First-principles data

NbMnB2 (Amm2, no. 38), NM calculation by DFT-PBEsol -> density of states within about 0.4 eV of the Fermi level 0.875 states/eV per atom
HfZrN (Cmmm, no. 65), -2.4% (100) biaxial strain by SevenNet-l3i5 (machine-learned potential) -> volume 15.5 Å³/atom